The etch step (*O)2SiF2 + HCl(g) + H2O(g) → (*O)SiClF2 + *OH + H2O(g) (HCl breaking the Si-O back bond, with H2O as the proton's relay; once the site has reacted with 1 HF) on OH-terminated α-cristobalite SiO2(101) (4.9 single silanols/nm²) (1.63 nm² cell) was studied in ωB97M-V//r²SCAN+rVV10 with a CCSD(T) cluster correction (remark: r2SCAN+rVV10 missed its lab check on barriers; a higher saddle may lie on the way; the saddle covers only a later part of the step; the saddle covers only part of the step), where its Ea from the adsorbed state equals 1.09 eV.

Within ωB97M-V//r²SCAN+rVV10 with a CCSD(T) cluster correction, the reaction O-H* + AlMe3 → O-AlMe2* + CH4 (first ligand exchange) on Ge(100)-(2×1), with one OH and one H on each dimer, and every OH on the same side of the row (1.28 nm² cell) (remark: r2SCAN+rVV10 missed its lab check on barriers) is found to have an Ea from the adsorbed state of 1.00 eV, a TS energy vs. separated reactants of -0.50 eV and an activation energy of the reverse reaction starting from the adsorbed products of 2.24 eV.